Calculations on LaPt2Al2 [I4/mmm] with r2SCAN yield a Pt–Al nearest-neighbor distance of 2.53 Å and a La–Pt nearest-neighbor distance of 3.27 Å.

Calculations on LiCo2Cl6 [C2/c] with r2SCAN+U+rVV10 yield a net magnetization of 0.00 Bohr magnetons per atom.

With r2SCAN, we obtain for La3Zn8In3 [Immm] a R(450 nm) of 60 %, a R(550 nm) of 63 %, a R(633 nm) of 64 % and a R(650 nm) of 64 %.

With r2SCAN shifted to the HSE06 gap, we obtain for AgHf2(PO4)3 [R-3c] a n∞ of 1.67, an ε∞ of 2.80, a refractive index at 589 nm of 1.69, a double refraction at long wavelengths of 0.027, a birefringence at a wavelength of 589 nm of 0.029 and an Abbe number (νd) of 59.

With r2SCAN+U+rVV10, we obtain for C3H8MnN2O6 [Pna21] a maximum spin moment within an atomic sphere of 4.28 μB, a mean spin splitting ⟨ΔEs⟩ of the filled bands (topmost 1 eV) of 0.002 eV, an average spin splitting in the lowest 1 eV of unoccupied states of 0.009 eV and an E(best non-AM order) − E(best AM order) of 0.5 meV per magnetic atom.

With r2SCAN, we obtain for KSrVO4 [Pnma] a band gap pressure coefficient of 10.6 meV/GPa, a theoretical band gap volume deformation potential of -0.63 eV, a theoretical direct band gap deformation potential ∂Eg,dir/∂ln V of -0.49 eV and a B of 59.6 GPa.

With r2SCAN, we obtain for FeIr3 [Pmmm] (remark: metallic, and in good metals electrons carry most of the heat) a bulk-to-shear modulus ratio of 1.97, a speed of sound (longitudinal) of 5.19 km s⁻¹, a transverse speed of sound of 2.86 km s⁻¹, a vm of 3.18 km s⁻¹, a Debye temperature θD of 395 K and a minimum lattice contribution to the thermal conductivity of 1.1 W/(m K).

Calculations on Sr7V4Te12O41 [P-1] with r2SCAN yield an elastic stiffness C45 of 2.9 GPa, an elastic stiffness C46 of -1.3 GPa and an elastic stiffness C56 of 0.8 GPa.

Calculations on La3RhPt8 [R-3m] with r2SCAN yield an imaginary part of the interband dielectric function at 3 eV of 16 and an imaginary part of the interband dielectric function at 5 eV of 8.2.

With r2SCAN+U, we obtain for Sr6Fe5O15 [P1] a modulus of elasticity in shear of 50.7 GPa, an E of 130 GPa, a transverse contraction ratio of 0.28, a density ρ of 5.01 g cm⁻³, a B of 95.7 GPa and an A^U of 0.63.

Calculations on Ta6Rh5Pt [Immm] with r2SCAN yield a formation energy of -0.55 eV/atom.

Calculations on Tl3Mn2CrS6 [C2/m] with r2SCAN yield a Mn spin moment magnitude (with SOC) of 3.84 μB, a Cr spin moment magnitude (with SOC) of 2.83 μB and a spin contribution to the total magnetic moment with SOC of 10.99 μB per formula unit.

With r2SCAN+U, we obtain for K3MnBrF6 [P4/mbm] a net magnetization of 0.27 Bohr magnetons per atom.

With r2SCAN, we obtain for Mn2RhPt [I4/mmm] a zz component of the Mn electric-field-gradient tensor in its principal axis system of -1.45 ×10²¹ V/m², an EFG asymmetry parameter η at the Mn site of 0.00, a Mn quadrupolar coupling magnitude of 11.6 MHz, a highest pure quadrupole resonance frequency of manganese of 3.47 MHz, a zz component of the Rh electric-field-gradient tensor in its principal axis system of 2.43 ×10²¹ V/m² and an EFG asymmetry parameter η at the Rh site of 0.00.

With r2SCAN, we obtain for LaAg6Ga2 [P4/mmm] a minimum Ga–Ga interatomic distance of 2.46 Å, an Ag–Ga nearest-neighbor distance of 2.63 Å, a minimum Ag–Ag interatomic distance of 2.86 Å and a La–Ga nearest-neighbor distance of 3.36 Å.

With r2SCAN, we obtain for Ti2CoNi [P4/mmm] a Co quadrupolar coupling magnitude of 13.3 MHz, a highest pure quadrupole resonance frequency of cobalt of 2.78 MHz, a zz component of the Ni electric-field-gradient tensor in its principal axis system of -0.81 ×10²¹ V/m², an EFG asymmetry parameter η at the Ni site of 0.37, a Ni quadrupolar coupling magnitude of 3.19 MHz and a highest pure quadrupole resonance frequency of nickel of 1.63 MHz.